Within HSE06 on r²SCAN+rVV10 geometries, a freestanding (110)-oriented tetragonal HfO2 (P42/nmc) thin film with a thickness of 4 cation layers (indexed on a 3.6 × 3.6 × 5.2 Å cell, with 2 H2O taken up on each face per 26 Å² cell) (remark: not checked against measurements; sensitive to the arrangement of H) is found to have a magnitude of the vacuum-level step across the film of 0.00 eV.